First-principles data

Q: What does r2SCAN+rVV10 give for KAgCuF4 (I-4m2, tetragonal)?
A: The mass density is 4.39 g/cc and the cohesive energy is 3.59 eV/atom.